First-principles data

Crystal & Symmetry & Case & Functional & Remark & Result \\
\hline
TaWGeSi$_3$ & P4mm, tetragonal & ε$_{biax}$ = +1.6% in the (100) plane & PET-MAD-S 1.6 (machine-learned potential) & - & lowest optical phonon at the zone centre (negative if imaginary) 122.4 cm⁻¹ \\
α-VIr & Cmmm & +2.4% uniaxial strain along [010], other dimensions held & DFT (r2SCAN) & - & lowest optical phonon at the zone centre (negative if imaginary) 115.1 cm⁻¹ \\
LaMgAuAg & R3m & - & MACE-MPA-0 (machine-learned potential) & - & lowest optical phonon at the zone centre (negative if imaginary) 70.23 cm⁻¹ \\
zinc-blende BeS & - & ε$_{biax}$ = -1% in the (111) plane & DFT (PBEsol) & - & lowest optical phonon at the zone centre (negative if imaginary) 581.6 cm⁻¹; mean lattice thermal conductivity at 300 K 200.4 W/(m K); lattice thermal conductivity across the c axis at 300 K 200.8 W/(m K); lattice thermal conductivity along the c axis at 300 K 199.6 W/(m K); mean lattice thermal conductivity at 300 K with a single isotope of each element 225.0 W/(m K) \\
MnRu$_2$Bi & Fm$\bar{3}$m, cubic & - & DFT (PBEsol) & - & lowest optical phonon at the zone centre (negative if imaginary) 162.0 cm⁻¹ \\
CuO & F$\bar{4}$3m, cubic & +1.2% axial strain in the [110] direction & hybrid DFT (HSE06) & - & lowest optical phonon at the zone centre (negative if imaginary) 223.6 cm⁻¹ \\
Ru & - & -1.5% axial strain in the [11$\bar{2}$0] direction & PET-OMAD-S (machine-learned potential) & - & lowest optical phonon at the zone centre (negative if imaginary) 206.4 cm⁻¹ \\
SrMg2Bi2 & I4/mmm & +2% biaxial strain in the (001) plane, other dimensions held & SevenNet-l3i5+D3(BJ) (machine-learned potential) & - & lowest optical phonon at the zone centre (negative if imaginary) 28.02 cm⁻¹ \\
Ag$_2$Ni$_3$Zn & P4/mmm, tetragonal & - & PET-OMat-S (machine-learned potential) & - & lowest optical phonon at the zone centre (negative if imaginary) 90.68 cm⁻¹ \\
VW2 & C2/m & - & DFT (r2SCAN) & - & lowest optical phonon at the zone centre (negative if imaginary) 151.7 cm⁻¹ \\
HfMo$_2$Si$_2$C$_5$ & R3m, rhombohedral & - & DFT (r2SCAN) & - & lowest optical phonon at the zone centre (negative if imaginary) 16.09 cm⁻¹ \\
VC & Cmcm & on the lattice of VB & DFT (r2SCAN) & - & lowest optical phonon at the zone centre (negative if imaginary) -142.7 cm⁻¹ \\
PbCdSn$_2$S$_4$ & P2/m, monoclinic & - & DFT-LDA & - & lowest optical phonon at the zone centre (negative if imaginary) 45.50 cm⁻¹ \\
MgVFe$_4$ & F$\bar{4}$3m, cubic & - & DFT (r2SCAN) & doubtful & lowest optical phonon at the zone centre (negative if imaginary) 152.6 cm⁻¹ \\
SrIn$_2$SnO$_6$ & R3, rhombohedral & - & DFT (r2SCAN) & - & lowest optical phonon at the zone centre (negative if imaginary) 116.5 cm⁻¹; mean electronic relative permittivity 4.108; long-wavelength refractive index (mean over directions) 2.027; birefringence (extraordinary less ordinary index) -0.048 \\
CaMg$_2$Ni$_2$ & I4/mmm, tetragonal & - & DFT (PBEsol) & - & lowest optical phonon at the zone centre (negative if imaginary) 124.0 cm⁻¹; resistivity from phonons at 300 K (in the basal plane) 14.54 μΩ cm; resistivity from phonons at 300 K (along c) 6.763 μΩ cm; electron-phonon coupling constant λ 0.205; electrons' mean free path at 300 K 13.60 nm \\